Simulation summary

[r2SCAN+rVV10] Pu2PaRb3Se6 (space group C2/m): Drude plasma frequency = 0.41 eV, rms band velocity at the Fermi level = 0.45 ×10⁵ m/s, ρ·λ = 149 ×10⁻¹⁶ Ω m², minimum plasma energy ħω_p = 0.12 eV, highest plasma frequency ωp in any direction = 0.57 eV, resistivity × MFP along the best axis = 84.8 ×10⁻¹⁶ Ω m²
[r²SCAN] PtNi2Co (space group Cm): Drude plasma frequency = 5.71 eV, rms band velocity at the Fermi level = 3.89 ×10⁵ m/s, ρ·λ = 7.76 ×10⁻¹⁶ Ω m², minimum plasma energy ħω_p = 5.15 eV, highest plasma frequency ωp in any direction = 6.40 eV, resistivity × MFP along the best axis = 5.90 ×10⁻¹⁶ Ω m²
[r²SCAN] Pd3ScLa2Ge4 (space group P-4m2): Drude plasma frequency = 3.42 eV, rms band velocity at the Fermi level = 4.83 ×10⁵ m/s, ρ·λ = 21.6 ×10⁻¹⁶ Ω m², minimum plasma energy ħω_p = 1.63 eV, highest plasma frequency ωp in any direction = 4.02 eV, resistivity × MFP along the best axis = 15.9 ×10⁻¹⁶ Ω m²
[r²SCAN] Ag2Ta3TeS6 (space group Amm2): Drude plasma frequency = 2.16 eV, rms band velocity at the Fermi level = 3.43 ×10⁵ m/s, ρ·λ = 37.7 ×10⁻¹⁶ Ω m², minimum plasma energy ħω_p = 1.77 eV, highest plasma frequency ωp in any direction = 2.33 eV, resistivity × MFP along the best axis = 32.8 ×10⁻¹⁶ Ω m²